Simulation summary

Crystal; Space group; Method; Remark; Result
Sr5Ge3; #140; r²SCAN; -; "plasma frequency ω_p 1.12 eV; Fermi velocity v_F (rms) 2.41 ×10⁵ m/s; figure of merit ρ_0λ 101 ×10⁻¹⁶ Ω m²; ω_p,min 0.56 eV; maximum plasma energy ħω_p 1.32 eV; resistivity × MFP along the best axis 72.5 ×10⁻¹⁶ Ω m²"
Cu5Pd; #12; r²SCAN; metallic, and in good metals electrons carry most of the heat; "Pugh's ratio B/G 3.12; speed of sound (longitudinal) 4.96 km s⁻¹; transverse sound velocity 2.35 km s⁻¹; mean sound velocity v_m 2.64 km s⁻¹; Debye characteristic temperature 343 K; glass limit of κ_lat 1.0 W/mK"
Li4CuWO6; C2; r2SCAN+U; -; "absolute local spin moment on Cu including SOC 0.70 Bohr magnetons; net spin moment μ_S from a spin-orbit calculation 1.00 μB per formula unit"
GaCu2YSi; #107; r²SCAN; -; D(E_F) 0.30 per eV per atom
Li3Tb2ErSe6; C2/m; r²SCAN; -; "Bader partial charge averaged over Li sites 0.91 e; Bader partial charge averaged over Tb sites 1.88 e; Bader partial charge averaged over Er sites 1.90 e; Bader partial charge averaged over Se sites -1.40 e"
Al2Pt3Sc3; #193; r²SCAN; -; "Bader partial charge averaged over Sc sites 1.58 e; Bader partial charge averaged over Pt sites -2.59 e; Bader partial charge averaged over Al sites 1.51 e"
C10H16Cl2Si2; #14; r²SCAN; -; r2SCAN gap without SOC 4.55 eV
ZnMgCa2N; #123; r²SCAN; -; net magnetic moment μ 0.00 μ_B/atom
InPdSc; #189; r²SCAN; -; "per-atom electron population of the occupied In(5p) states 2.5; band center ε_5p − E_F of occupied In states -2.49 eV"
C7H10CuF6NS2; C2/c; r2SCAN with spin–orbit coupling; -; "hole-band spin splitting 0.00 meV; valence-band linear Rashba/Dresselhaus spin-splitting coefficient 0.00 eV Å; spin-splitting energy ΔE (CB) 0.00 meV; conduction-band spin-splitting coefficient α 0.00 eV Å"
LiH2SeI; #51; r2SCAN+rVV10; -; "magnitude of C_Q(H) 0.109 MHz; highest pure quadrupole resonance frequency of hydrogen 0.086 MHz; EFG tensor eigenvalue V_zz for Se -46.3 ×10²¹ V/m²; EFG asymmetry parameter η at the Se site 0.53; EFG tensor eigenvalue V_zz for I -4.97 ×10²¹ V/m²; EFG asymmetry parameter η at the I site 0.49"
Ni4YCaSi4; #123; r²SCAN; -; compression modulus 129 GPa
LaCu3Si2; C2/m; r²SCAN; -; "σ_abs/V for a small spherical nanoparticle in water at λ = 400–700 nm 16 μm²/μm³; σ_abs/V for a small spherical nanoparticle in water at λ = 700–1350 nm 6.2 μm²/μm³"
PuK2Br5; #62; r2SCAN+U; -; "Bader partial charge averaged over K sites 0.86 e; Bader partial charge averaged over Pu sites 1.97 e; Bader partial charge averaged over Br sites -0.74 e"
CoPd; P4/mmm; r²SCAN; -; "PDOS(E_F) of cobalt 3d orbitals per eV per atom of Co 0.96; PDOS(E_F) of palladium 4d orbitals per eV per atom of Pd 0.25"
Ga4Cu2Pd3; #12; r²SCAN; -; "real part of the dielectric function at 633 nm -11; absorptive part ε_2 of the complex permittivity for 633 nm light 13"